Relaxed structures from a DFT study of Sn on Hf's site next to interstitial N in HfO2 (P21/c)

They can include metastable forms, forms that only their symmetry keeps from distorting, and reference structures, such as a clean host or a free molecule. Many lattices were held, and may come from another functional. Learned potentials proposed many of the starting structures, and made any amorphous part.

A supercell with the defect (47 Hf, 1 N, 96 O and 1 Sn atoms, charge +1), relaxed in r2SCAN:
145
Lattice="-4.2489 10.3633 -5.2169 4.2489 10.3633 5.2169 11.0918 -5.1816 -5.2374" pbc="T T T"
Hf 7.577 5.468 -8.97
O 6.119 6.558 -7.956
O 6.596 3.907 -7.744
O 6.652 9.044 -7.732
O 8.469 6.082 -7.129
O 8.419 0.72 -6.972
O 3.358 6.054 -7.04
O 8.495 11.23 -7.041
Hf 5.087 10.162 -6.756
Hf 5.065 4.961 -6.735
Hf 7.411 2.422 -6.406
Hf 2.214 7.564 -6.336
Hf 7.293 7.568 -6.323
O 9.048 -1.764 -6.086
O 3.89 3.473 -6.03
O -1.176 8.614 -5.998
O 3.92 8.649 -6.046
O 9.016 8.643 -6.034
O 9.025 3.616 -5.94
O 10.811 -3.903 -5.361
O 5.764 1.288 -5.376
O 10.837 1.257 -5.362
O 0.629 6.435 -5.328
O 5.729 6.444 -5.346
O 10.851 6.412 -5.339
O 0.626 11.618 -5.338
O 5.728 11.62 -5.335
O 10.92 11.597 -5.349
O 6.229 3.931 -5.132
O 1.158 9.118 -5.1
O 6.23 9.104 -5.118
O 8.078 1.758 -4.472
O 8.056 6.865 -4.46
O 2.937 6.898 -4.428
O -2.164 12 -4.445
O 2.936 12.088 -4.412
O 8.055 12.067 -4.434
Hf 9.738 -2.337 -4.162
Hf 4.686 2.792 -4.164
Hf 9.748 13.171 -4.153
Hf 9.787 2.834 -4.12
Hf -0.297 7.918 -4.145
Hf 4.661 7.98 -4.14
Hf 9.734 7.972 -4.141
Hf -0.476 13.162 -4.145
Hf 4.657 13.18 -4.131
Hf 11.984 0.212 -3.714
Hf 6.888 0.261 -3.749
Hf 1.81 5.36 -3.694
Hf 6.869 5.381 -3.707
Hf 11.988 5.384 -3.701
Hf 11.923 10.485 -3.676
Hf 1.777 10.596 -3.702
Hf 6.866 10.575 -3.705
Hf 6.861 15.764 -3.71
O 8.597 -0.829 -3.455
O -1.873 9.317 -3.472
O 3.505 4.286 -3.41
O 8.581 4.3 -3.376
O 3.463 9.479 -3.415
O 8.586 9.484 -3.418
O 3.468 14.685 -3.399
O 8.572 14.676 -3.445
N -2.111 7.962 -2.988
O 10.426 11.713 -2.761
O 5.307 1.328 -2.745
O 10.431 1.339 -2.73
O 0.271 6.471 -2.724
O 5.306 6.508 -2.731
O 10.414 6.523 -2.731
O 0.15 11.675 -2.719
O 5.295 11.692 -2.727
O 5.288 16.881 -2.719
O 5.803 -1.327 -2.513
O 0.678 3.819 -2.511
O 5.809 3.84 -2.503
O 10.907 3.856 -2.493
O 5.788 9.026 -2.507
O 10.898 9.031 -2.521
O 0.574 9.057 -2.497
O 0.676 14.194 -2.494
O 5.786 14.211 -2.508
O 2.509 0.865 -1.823
O 7.632 0.902 -1.84
O 2.532 6.043 -1.796
O 12.71 6.027 -1.8
O 7.624 6.074 -1.816
O 2.488 11.224 -1.801
O 7.618 11.243 -1.822
O 2.473 16.409 -1.712
Hf 4.229 -0.222 -1.538
Hf -0.88 4.96 -1.525
Hf 4.238 4.959 -1.519
Hf 9.328 4.968 -1.519
Hf 4.223 10.143 -1.528
Sn -0.902 10.237 -1.503
Hf 9.334 10.173 -1.521
Hf -0.889 15.321 -1.521
Hf 4.22 15.327 -1.524
Hf 1.328 2.361 -1.102
Hf 6.443 2.377 -1.098
Hf 11.551 2.367 -1.102
Hf 1.323 7.548 -1.077
Hf 6.447 7.559 -1.089
Hf 11.544 7.552 -1.097
Hf 1.34 12.74 -1.079
Hf 6.432 12.738 -1.098
Hf 1.302 17.978 -1.126
O 13.278 3.436 -0.841
O 3.037 3.453 -0.803
O 8.144 3.48 -0.784
O 3.04 8.637 -0.819
O 8.156 8.664 -0.801
O 3.057 13.8 -0.82
O 4.881 6.439 -0.114
O 9.976 6.445 -0.116
O 4.86 11.626 -0.115
O 0.251 3.924 0.107
O 5.351 3.927 0.12
O 10.472 3.922 0.104
O 5.354 9.113 0.1
O 10.479 9.122 0.09
O 0.229 14.249 0.123
O 5.361 14.288 0.101
O 0.215 19.489 0.086
O 0.298 9.08 0.153
O 2.076 6.887 0.795
O 7.181 6.906 0.824
O 12.279 6.925 0.797
O 2.049 12.112 0.833
O 7.198 12.072 0.781
O 1.962 17.467 0.985
Hf 3.791 7.981 1.065
Hf 8.911 7.996 1.082
Hf 3.795 13.168 1.081
Hf 6.003 5.397 1.531
Hf 6.016 10.586 1.504
O 2.648 14.759 1.73
O 2.602 4.287 1.808
O 2.626 9.497 1.795
O 7.72 9.483 1.808
O 4.437 6.52 2.49
O 4.436 11.682 2.491
O 4.934 9.024 2.705
Hf 3.337 10.148 3.677
